crystal; space group; theory; result
cubic Fe₂Co₂₁B₆; Fm3̄m, cubic; DFT-PBE; volume 9.7 Å^3/atom
tetragonal Mn₆IrNiN₂; P4/mmm, tetragonal; DFT-PBEsol; heat of formation -0.24 eV/atom